{"formula": "In₂TeSe", "sg": "P6̄m2, hexagonal", "case": "ordered P6̄m2 structure with 0% unlike-atom pairs", "xc": "HSE06+D3", "density ρ [g/cc]": 5.470, "nearest-neighbor distance averaged over all atoms [Å]": 2.737, "lattice parameter a [Å]": 4.179, "unit-cell edge length c [Å]": 35.02}